amorphous-phase Al2SiO5, reaction Al-O + H2 → Al-H + H-O of one molecule with one Al-O bond, at one 1.87 Å bond picked as typical, with the attacked Al bonded to 5 O, and the leaving O to 4 Al at angles of 84°, 123° and 138° to the bond, with the molecule beside it, before it reacts | r2SCAN+rVV10 (remark: a learned potential made the glass) | Bader charge of the attacked Al: 2.51 e | Bader charge of the leaving O: -1.68 e | Bader charge of the molecule's attacking H: 0.01 e | Bader charge of the transferred H: -0.04 e